Simulation summary

Compound & Case & Theory & Remark & Result \\
\hline
NiAl grown by thermal ALD on Al-terminated NiAl(100) with the pulse sequence NiCp(NO) → Al(CH$_{3}$)$_{3}$ & doses: 10 Pa for 2 s then 100 Pa for 10 s, with 5 s purges & a mean-field microkinetic model on r2SCAN+rVV10//rev-vdW-DF2 (worse than guessing on published processes) & this model missed its lab check; growth from the precursor alone may be false; the precursor already loosens a ligand as it lands; the model has no sink for the precursor's carbon, so any that stays limits growth; saturation is unsure, as dense layers rebuild the surface; no growth of NiAl, with solid C favoured; that may be false, as this functional puts deposition too far uphill & net growth per cycle of aluminum at a deposition temperature of 200 °C 0.026 atoms/nm²; net growth per cycle of nickel at a deposition temperature of 200 °C 0.00 atoms/nm² \\
thermal ALD of CuAl2 on Al/Cu-terminated θ-CuAl2(101) from Cu(P(CH3)3)(acac), then AlH(CH3)2 & doses: 10 Pa for 2 s then 100 Pa for 10 s, with 5 s purges, acac: acetylacetonate & a mean-field microkinetic model on RPBE//rev-vdW-DF2 (worse than guessing on published processes) & this model missed its lab check; growth from the precursor alone may be false; the precursor already loosens a ligand as it lands; the model has no sink for the precursor's carbon, so any that stays limits growth; saturation is unsure, as dense layers rebuild the surface; the cycles deposit an excess of the co-reactant's metal, with solid Al2O3 favoured; the co-reactant alone keeps depositing its own metal & net growth per cycle of aluminum at a deposition temperature of 300 °C 4600 atoms/nm²; net growth per cycle of copper at a deposition temperature of 300 °C 0.011 atoms/nm²; net growth per cycle of aluminum at a deposition temperature of 400 °C 7800 atoms/nm²; net growth per cycle of copper at a deposition temperature of 400 °C 0.00 atoms/nm² \\
thermal ALD of RuAl on Al/Ru-terminated RuAl(110) using Ru$_{3}$(CO)$_{12}$ and then Al(C$_{2}$H$_{5}$)$_{3}$ & doses: 10 Pa for 2 s then 100 Pa for 10 s, with 5 s purges & a mean-field microkinetic model on RPBE//rev-vdW-DF2 (worse than guessing on published processes) & this model missed its lab check; growth from the precursor alone may be false; the model has no sink for the precursor's carbon, so any that stays limits growth; unlimited, CVD-like growth from an endless supply of gas, off the film's composition, with solid C favoured & net growth per cycle of aluminum at a deposition temperature of 100 °C 0.0061 atoms/nm²; net growth per cycle of ruthenium at a deposition temperature of 100 °C 21 atoms/nm²; net growth per cycle of aluminum at a deposition temperature of 200 °C 4.9 atoms/nm²; net growth per cycle of ruthenium at a deposition temperature of 200 °C 3000 atoms/nm²; net growth per cycle of aluminum at a deposition temperature of 300 °C 18 atoms/nm²; net growth per cycle of ruthenium at a deposition temperature of 300 °C 88000 atoms/nm² \\
thermal ALD of Ni2Al3 on Al-terminated Ni2Al3(10-11) from Ni(EtCp)2, then Al(N(CH3)2)3, then H2 & doses: 10 Pa for 2 s then 100 Pa for 10 s then 100 Pa for 10 s, with 5 s purges & a mean-field microkinetic model on optB88-vdW//rev-vdW-DF2 (worse than guessing on published processes) & this model missed its lab check; the model has no sink for the precursor's carbon, so any that stays limits growth; saturation is unsure, as dense layers rebuild the surface; the cycles deposit an excess of the co-reactant's metal, with solid C favoured; not yet steady & net growth per cycle of aluminum at a deposition temperature of 400 °C 1.7 atoms/nm²; net growth per cycle of nickel at a deposition temperature of 400 °C 0.00 atoms/nm² \\